amorphous ternary oxide containing indium and gallium in a mole ratio of 1 to 5, Ga atom (bonded to 4 O; to 5 O without the defect; 2.42 Å from the defect) at an O vacancy (charge +2; the missing O was bonded to 4 Ga; nearest metals Ga at 2.1 Å, Ga at 2.3 Å, Ga at 2.4 Å, Ga at 2.7 Å and Ga at 3.1 Å) | HSE06 on r²SCAN geometries (remark: such values missed their lab check; a learned potential made the glass; includes a lasting rearrangement of the glass) | quadrupole interaction constant C_Q of the ⁷¹Ga nucleus: -9.9 MHz
an extra Ni atom in amorphous GeSe, charge 0, mean over cells | HSE06 on r²SCAN geometries (remark: not checked against measurements; a learned potential made the glass) | barrier for 10 Å migration out of its deepest site: 1.33 eV
wurtzite-structure ZnS with 33.3% of its cation sites occupied by Mg, stress-free, one quasi-random Zn32Mg16S48 cell | LDA (remark: not checked against measurements) | longitudinal sound velocity v33^D: 6.12 km s⁻¹
α-In₂Se₃-type AlInS₂Se monolayer, atomic planes S/Al/Se/In/S from bottom to top, the polar form is the one with its fourfold metal below, lowest form kept from a search in a 2×2 cell, on the polar form's lattice, space group Cm | r²SCAN+rVV10 (remark: not checked against measurements; only roughly relaxed, and may have returned to the polar or another known form) | energy measured from that of the polar configuration: 27.00 meV per 5-atom cell | magnitude of the electrostatic potential step across it: 0.13 V | out-of-plane distance Δz between the two surface atomic planes: 6.75 Å
GaAs (F-43m) with Sb on 3.12% of the As sites (6.9×10²⁰ cm⁻³), periodic array of neutral dopants, at the undoped r2SCAN lattice, no spin-orbit coupling | HSE06 on r²SCAN geometries (remark: not checked against measurements) | v_doped/v_undoped (conduction band velocity, supercell folding corrected, at the filling level for one electron per dopant): 1 | unfolded conduction-band spectral weight at the Fermi level expected for one electron per dopant: 98 % | Sb-derived fraction of the conduction band (CB) at the nominal Fermi level for one electron per impurity: 1.0 % | projected weight of the undoped conduction band on the atom to be replaced, at the level one electron per dopant would reach: 1.3 %
Al/V co-substituted Hf₀.₅Zr₀.₅O₂ (monoclinic, P21/c) with cation fractions of 9.38% and 9.38%, respectively, stress-free, one quasi-random Hf13Zr13Al3V3O64 cell | r²SCAN+rVV10 | average dynamical charge of Al, Born (transverse): 3.30 e | average dynamical charge of Hf, Born (transverse): 5.23 e | average dynamical charge of Zr, Born (transverse): 5.32 e | average dynamical charge of V, Born (transverse): 5.38 e | average dynamical charge of O, Born (transverse): -2.55 e
HF adsorbed on the silicon-terminated (112) face of tetragonal MoSi₂ already covered with 9.7 fluorine atoms per square nanometer, 1.24 nm² cell | r²SCAN+rVV10//rev-vdW-DF2 (remark: the same calculation in rev-vdW-DF2 missed its lab check on clean surfaces; the surface itself rearranges; may include a further rebuilding of the surface) | adsorption energy ΔE_ads (exothermic negative): -0.37 eV | adsorption energy difference from the bare surface (positive if weaker): -0.06 eV
N vacancy in the near-interface region of Si₃N₄ on polar-face GaN, 1.4 Å into the GaN from interface 1, the Ga face, (0001), of GaN against Si3N4 | TASK (remark: one site in one model; one charge is only metastable; the same calculation in HSE06 missed its lab check) | thermodynamic charge transition level ε(+3/+1) referenced to the GaN valence band maximum: -0.08 eV | thermodynamic charge transition level ε(+2/+1) referenced to the GaN valence band maximum: -0.20 eV
one H atom captured in an O vacancy in a-InWZnO_x (In:W:Zn = 3:1:2), charge +1, with H bonded to In at 1.85 Å, Zn at 1.94 Å, and 2.82 Å from the nearest O | r²SCAN (remark: a learned potential made the glass; this method's wavenumbers just missed their lab check) | ω_max of H (harmonic): 1369 cm-1 | Bader charge of H: -0.47 e
bare W(110), band of the Mo-Cl stretch of Cl bonded to Mo and W (mixed with the Mo-Cl stretch of Cl bonded to Mo and two W; one mode per cell) at the reacting site before the step MoCl3* → MoCl2* + Cl* (earlier: MoCl5 dissociates at its bond to Cl, then the fragment gives Cl to the face), 1.1 nm² cell | rev-vdW-DF2 (remark: such values missed their lab check in r2SCAN+rVV10; one Cl had left the Mo atom beforehand, which the equation doesn't show) | harmonic normal-mode frequency: 302 cm-1
α-alumina in #167, (Y_Al + V_O) complex, net spin 1 μB at charge +3 and 0 μB at charge +2 | HSE06 (remark: such energies were too low in their lab check) | Eem for electron capture at q = +3 (vertical, if radiative): 6.29 eV | vertical excitation energy from the VBM to the defect level, initial charge state +3: 1.82 eV
F at a subsurface interstitial site of Al-terminated Al₃Ti(110), the most weakly bound atom of an adsorbed layer of 5.7 F atoms/nm² (4 per cell), with the others left on the surface, most stable site 2.15 to 5 Å deep | r²SCAN+rVV10 on rescaled rev-vdW-DF2 geometries (remark: the same calculation in rev-vdW-DF2 missed its lab check on pure metals) | energy difference ΔE with respect to F at the surface adsorption site: 2.70 eV